| compound | symmetry | case | method | remark | result |
|---|---|---|---|---|---|
| BaPb3Se4 | #123 | - | SevenNet-0 (machine-learned potential) | - | volume 32.1 Å³/atom |
| Mo8Ru | #139 | neutral ruthenium on the molybdenum site (next to 8 Mo), 27-site supercell | DFT-PBEsol | - | mean density of states in a window of roughly ±0.4 eV centred on E_F 0.921 states/eV per atom |
| Y2RhNiAl (100) surface | #44 | t_film = 4.1 Å | DFT-PBEsol | - | E_vac − E_F 3.36 eV |
| Na2NiCrF7 | Imma | - | DFT-PBEsol | - | formation energy -2.45 eV atom⁻¹ |
| fluorite protactinium dioxide (110) surface | - | t_film = 3.8 Å | HISS | - | E_vac − E_F 2.60 eV |
| Mg5MnPt6 | Immm | (001) surface, 6.2 Å film | hybrid DFT (HSE06) | doubtful | mean density of states in a window of roughly ±0.2 eV centred on E_F 0.361 states/eV per atom |
| double perovskite Ba2ScSbO6 | - | substitutional phosphorus impurity at the oxygen site, 1 out of 24 | BEEF-vdW | doubtful: it includes the strain energy of another functional's geometry | energy of substitution 7.37 eV |
| Sc2Ru12P7 | P-6 | neutral P vacancy (5-fold site), 42-atom cell | DFT-PBEsol | - | mean density of states in a window of roughly ±0.4 eV centred on E_F 0.628 states/eV per atom |
| Ir5CoAl4 | - | film, in (110) orientation,, approximately 8 Å thick, with Rh on the outermost Co sites | hybrid DFT (HSE06) | - | E_vac − E_F 5.04 eV |
| gamma-tellurium dioxide | - | substitutional vanadium impurity at the tellurium site, 1 out of 8 | DFT-PBEsol | doubtful: it relaxed to a cell whose proportions differ from the given one's by over 8% | net spin magnetisation per cell 1 Bohr magnetons; maximum spin magnetic moment on a single atom 0.668 Bohr magnetons |
| Sc2SbSe (10-10) surface | #166 | t_film = 10.2 Å | EV93 | - | E_vac − E_F 3.34 eV |
| V5MoFe2 | #139 | substitutional tungsten impurity at the molybdenum site, 1 out of 4 | DFT-PBEsol | - | mean density of states in a window of roughly ±0.4 eV centred on E_F 0.811 states/eV per atom |
| Mg2Cd4Se5Te | #8 | - | PET-OMAD-S (machine-learned potential) | - | bulk modulus K 47 GPa |
| Rb2ZrCl4Br2 | C2/m | (010) surface, 10.9 Å film | r2SCAN+SOC | - | surface energy σ 0.10 J/m2 |
| CaYZn4 (100) surface | #71 | t_film = 6.6 Å | hybrid DFT (HSE06) | - | mean density of states in a window of roughly ±0.2 eV centred on E_F 0.563 states/eV per atom |
| AuGaS2 | #72 | - | rev-vdW-DF2 | - | hole effective mass m_h* harmonically averaged over directions 0.236 m_e; Voigt–Reuss–Hill shear modulus 16.43 GPa; Hill Young's modulus E_H 41.60 GPa; maximum zone-centre phonon frequency ω_max of the modelled cell 375.7 cm-1; ν_H 0.266 |
| rutile germanium dioxide | - | substitutional sodium impurity at the germanium site, 1 out of 16 | DFT (r2SCAN) | - | net spin magnetisation per cell 2.921 Bohr magnetons; maximum spin magnetic moment on a single atom 0.416 Bohr magnetons |
| Al7P2As3Sb2 | #160 | neutral arsenic vacancy (site 3 of 3), 56-site supercell | DFT (LDA) | doubtful: the moment doesn't fit the electron count, so bands are partly filled on this k-mesh | net spin magnetisation per cell 0.549 Bohr magnetons; maximum spin magnetic moment on a single atom 0.111 Bohr magnetons |
| Mg3Pd2Ag3 | P-62m | - | DFT-PBEsol | - | formation energy -0.36 eV atom⁻¹ |
| Ni6V6O19Cl2 | #1 | pair in the close arrangement | DFT (r2SCAN) | doubtful: the cells may differ in a second way, such as a distortion that only some of them made, so their differences needn't come from the stated change | pairwise interaction energy ΔE_int (positive = repulsive) -0.934 eV |
| Sc2AsSb | P63/mmc | Sn substituting for Sb, 1 in 8 | r2SCAN+D3(BJ)+SOC | - | mean density of states in a window of roughly ±0.4 eV centred on E_F 0.256 states/eV per atom |
| Mg2Cd3Se5 | Cm | Sb substituting for Se (site 1 of 5), 1 in 15 | DFT-PBEsol | doubtful | net spin magnetisation per cell 0.181 Bohr magnetons; maximum spin magnetic moment on a single atom 0.044 Bohr magnetons |
| Mg2CdHg2Te5 | C222 | - | HISS | - | calculated band-gap energy 1.69 eV |
| Mn2Co4Au2N | #139 | - | hybrid DFT (HSE06) | - | mean density of states in a window of roughly ±0.4 eV centred on E_F 0.357 states/eV per atom; spin polarization near E_F -33.24 %; maximum spin magnetic moment on a single atom 3.501 Bohr magnetons |